crystal & symmetry & method & result \\
\hline
SrLaH5 & I4_1md & r2SCAN meta-GGA & crystal density 4.20 g cm⁻³; decomposition energy ΔE_d (compound minus competing phases) 8 meV per atom; cohesive energy (E_coh) 3.16 eV/atom \\
Co3Ga2 (105) surface & P4/mmm & r2SCAN meta-GGA & surface energy γ 1.7 J/m^2 \\